HSE06+D3(BJ) run on HfPt₄Se₉Te (space group P3m1) finished: calculated band gap Eg = 0.0 eV
DD-r²SCANH run on SrHfSe₃ (strontium hafnium selenide) (space group P1̄) finished: calculated band gap Eg = 1.4 eV
HSE06 run on ZnIn₂SnN₄ (space group I4̄) finished: calculated band gap Eg = 0.8 eV
r²SCAN+D3(BJ)-ATM run on RbScO2 (space group P63/mmc) finished: calculated band gap Eg = 4.0 eV
LDA run on SrIn₂I₄ (space group C2/m) finished: calculated band gap Eg = 2.1 eV
HSE06 run on SrTiF₆ (strontium fluorotitanate) (space group R3̄m), under biaxial strain of -2.25% in the (0001) plane finished: calculated band gap Eg = 6.5 eV
HSE06 run on KO₂Cl (space group Cmcm) finished: calculated band gap Eg = 4.0 eV
r²SCAN+rVV10 run on AuHg₂BSe₄ (space group I4̄) finished: calculated band gap Eg = 0.0 eV